DFT results

Q: What does ωB97M-V//r2SCAN+rVV10 give for hydroxylated wurtzite ZnO(0001) (5.6 bridging OH per nm²) with adsorbed SiH$_2$Cl$_2$ (coverage 0.92 per nm², reacted: split into SiH2Cl (on O) and Cl (on Zn), 1 Si-Cl bond opened) (remark: not checked against measurements; the slab has an unscreened polarization field; other products may be lower)?
A: The reactive chemisorption energy, gas-phase reference (negative = exothermic) is -3.21 eV.

Q: What does rev-vdW-DF2//r2SCAN+rVV10 give for Al(NMe2)3 adsorbed on Si0.5Ge0.5(100)-(2×1), with one H on each dimer atom (coverage 0.82 per nm², reacted: 1 of its N on 1 Si, its Al on 1 Ge, inserted into a surface bond, and in the surface 1 Ge-Si bond opened) (remark: not checked against measurements; one random arrangement of the alloy; counts from the monomer, though the vapour can be largely dimers; other products may be lower)?
A: The reactive chemisorption energy, gas-phase reference (negative = exothermic) is -0.86 eV.